Calculated properties

According to optB88-vdW//rev-vdW-DF2, Nb(CH3NCH2)(N(CH3)2)4 adsorbed on Si-terminated NbSi2(10-12) (remark: the same calculation in rev-vdW-DF2 missed its lab check) has a ΔE_form (ref. Nb(s), CH4(g), NH3(g), H2(g)) of 7.06 eV.
At the optB88-vdW//rev-vdW-DF2 level, atomic H adsorbed on Ru(0001) precovered with 2.0 tmm per nm² (1.02 nm² cell, tmm: trimethylenemethane) (remark: the same calculation in rev-vdW-DF2 missed its lab check on clean surfaces) shows a ΔEf (vs. H2(g)) of -0.56 eV and a shift in adsorption energy vs. the clean surface (positive if weaker) of -0.01 eV.
At the RPBE//rev-vdW-DF2 level, SiHF adsorbed on Co/Si-terminated CoSi(100) (remark: the same calculation in rev-vdW-DF2 missed its lab check) shows a formation energy referenced to gas-phase HF, SiH4 and H2 of -1.34 eV.
According to HISS, near-interface O interstitial in the o-HfO2(100)/a-SiO2 stack (6.2 Å into the amorphous SiO2 from interface 2, bonded to 2 Si at charge 0, bonded to 2 Si at charge -2, Fermi level at the VBM of orthorhombic HfO2, against O2 molecules) (remark: one site in one model; the defect moves or rebonds away from this site; its depth differs with its charge; not checked against measurements) has a formation energy, charge state -1 of 5.74 eV.
According to RPBE//rev-vdW-DF2, SiHOCH(CH2N(CH3)2)(CH3)(ad) on the copper (111) crystal face (remark: the same calculation in rev-vdW-DF2 missed its lab check) has an E_f vs. CH4(g), NH3(g), H2O(g), SiH4(g) and H2(g) of 5.74 eV.
At the RPBE//rev-vdW-DF2 level, CH* on Si-terminated PtSi(011) (setting with b < a < c) (remark: the same calculation in rev-vdW-DF2 missed its lab check; the surface itself rearranges) shows a reaction energy of formation from gaseous CH4 and gaseous H2 of 2.36 eV.
According to RPBE//rev-vdW-DF2, SiI3 on the Ni/Si-terminated (111) surface of NiSi (remark: the same calculation in rev-vdW-DF2 missed its lab check) has a formation energy referenced to gas-phase HI, SiH4 and H2 of -2.32 eV.
At the HISS level, incorporated water (one molecule, as H2O or two hydroxyls) in low-density InGaZnO4 glass (ρ = 5.53 g·cm⁻³) (at a site beside a void where it rests at charge 0 as two hydroxyls, with O bonded to Zn at 1.96 Å, In at 2.22 Å, and O bonded to In at 2.23 Å, In at 2.23 Å, In at 2.57 Å, Fermi level at the conduction band minimum, against water vapour) (remark: a learned potential made the glass; not checked against measurements, and a related check on crystals missed; without dispersion; one site in one model; includes a lasting rearrangement of the glass) shows a formation energy of the defect in the 0 charge state of -1.57 eV.